With r2SCAN+rVV10, we obtain for C4H2N3S2 in P-1, No. 2 an electrons per atom (filled shells, S 3p) of 3.3 and a band centre from the valence band top (filled shells, S 3p) of -5.21 eV.
With r²SCAN, we obtain for Cs2Au2Cd3 in C2/m, No. 12 a field gradient Vzz (Cs) of -13.2 ×10²¹ V/m², a field gradient's asymmetry (Cs) of 0.39, a quadrupole coupling size (Cs) of 1.09 MHz and a highest NQR line (Cs) of 0.231 MHz.
Calculations on AgSbTeSe in P4/mmm, No. 123 with r2SCAN+rVV10 yield a shear modulus of 23.5 GPa, a Young's modulus of 63.1 GPa, a Poisson ratio of 0.34, a density of 7.13 g/cm³, a hydrostatic bulk modulus of 66.3 GPa and a universal anisotropy index of 1.9.
With r2SCAN+rVV10, we obtain for TlCdBr3 in Pnma, No. 62 an elastic constant (C44) of 12.8 GPa, an elastic constant (C55) of 10.6 GPa and an elastic constant (C66) of 17.8 GPa.